At the r2SCAN+rVV10 level, K2AgIrCl6 (R-3) shows a calculated band gap of 1.5 eV.
At the r2SCAN+rVV10 level, Pb<sub>2</sub>BaCs<sub>2</sub>S<sub>4</sub> (C2/m) shows a calculated band gap of 1.6 eV.
According to r2SCAN+rVV10, UY<sub>2</sub>Rb<sub>3</sub>S<sub>6</sub> (C2/m) has a calculated band gap of 0.1 eV.
At the HSE06 hybrid DFT level, Nb<sub>3</sub>Ra<sub>2</sub>CsO<sub>10</sub> (P4/mmm) shows a calculated band gap of 2.9 eV.
According to HSE06 hybrid DFT, C<sub>2</sub>O<sub>2</sub>N<sub>2</sub>Br<sub>2</sub> (P2<sub>1</sub>2<sub>1</sub>2<sub>1</sub>) has a calculated band gap of 4.1 eV.
At the HSE06 hybrid DFT level, IrCoLaO<sub>6</sub> (P312) shows a calculated band gap of 1.7 eV.
According to HSE06 hybrid DFT, IrNiAsO<sub>6</sub> (P-31c) has a calculated band gap of 0.5 eV.
At the HSE06 hybrid DFT level, PaSc<sub>2</sub>Rb<sub>2</sub>Te<sub>6</sub> (C2/m) shows a calculated band gap of 1.7 eV.
At the HSE06 hybrid DFT level, CdAtBr (P21/m) shows a calculated band gap of 2.4 eV.
According to r2SCAN meta-GGA, Al<sub>3</sub>YCaO<sub>7</sub> (Cmm2) has a calculated band gap of 4.9 eV.
According to HSE06 hybrid DFT, K2TaBr2Cl4 (C2/m) has a calculated band gap of 1.3 eV.
At the HSE06 hybrid DFT level, Fe<sub>3</sub>O<sub>16</sub>P<sub>2</sub> (P-1) shows a calculated band gap of 2.4 eV.
According to HSE06 hybrid DFT, Bi<sub>2</sub>Sn<sub>3</sub>In<sub>2</sub> (Pnnm) has a calculated band gap of 0.0 eV.
At the r2SCAN meta-GGA level, Mg<sub>8</sub>Y<sub>3</sub>Ca (P3m1) shows a calculated band gap of 0.0 eV.
According to HSE06 hybrid DFT, YbSrF<sub>5</sub> (C2/c) has a calculated band gap of 6.6 eV.
According to r2SCAN+rVV10, MgSn3Br2Cl6 (C2/m) has a calculated band gap of 2.3 eV.